First-principles data

LAK on r²SCAN geometries gives an In atom (bonded to 5 O; 3.98 Å from the defect) at an O vacancy (charge +2; the missing O was bonded to 1 Ga and 2 Zn; nearest metals Zn at 1.9 Å, Zn at 2.0 Å, Ga at 2.2 Å, Zn at 3.3 Å and Ga at 3.5 Å) in a-InGaZnO$_4$ at a low density of 5.24 g/cm³ (remark: such values missed their lab check, which had only other elements; a learned potential made the glass) a quadrupole coupling constant C_Q of ¹¹⁵In of -150 MHz. HSE06 on r²SCAN geometries predicts that an In atom (bonded to 6 O; 2.76 Å from the defect) at interstitial H (charge +1; as a hydroxyl; nearest metals Ga at 2.4 Å, In at 2.7 Å, In at 2.8 Å, Ga at 3.1 Å and Ga at 3.3 Å) in amorphous ternary oxide containing indium and gallium in a mole ratio of 1 to 1 (remark: such values missed their lab check, which had only other elements; a learned potential made the glass) has a quadrupole coupling constant C_Q of ¹¹⁵In of -62 MHz. r²SCAN predicts that an In atom (bonded to 5 O and 1 H; to 6 O without the defect; 1.85 Å from the defect) at an O vacancy holding one H (charge -1; as H on metal; the missing O was bonded to 2 In and 2 Zn; nearest metals Ga at 1.6 Å, In at 1.6 Å, Zn at 2.1 Å, Ga at 3.2 Å and Zn at 3.4 Å) in In-Ga-Zn oxide (amorphous, 3:1:1 metal atomic ratio) (remark: such values missed their lab check, which had only other elements; a learned potential made the glass; it may ionize in a larger cell; metals trap two of the electrons, and in HSE06 such forms are almost never as stable as charge +1) has a quadrupole coupling constant C_Q of ¹¹⁵In of -135 MHz and a η (EFG) of 0.73. r²SCAN gives an In atom (bonded to 6 O; 3.31 Å from the defect) at an O vacancy holding one H (charge -1; as H on metal; the missing O was bonded to 4 In; nearest metals In at 1.7 Å, In at 1.9 Å, In at 2.2 Å, In at 3.1 Å and In at 3.7 Å) in In-Ga-Zn oxide (amorphous, 10:1:1 metal atomic ratio) (remark: such values missed their lab check, which had only other elements; a learned potential made the glass; it may ionize in a larger cell; metals trap two of the electrons, and in HSE06 such forms are almost never as stable as charge +1) a quadrupole coupling constant C_Q of ¹¹⁵In of 155 MHz and a η (EFG) of 0.37.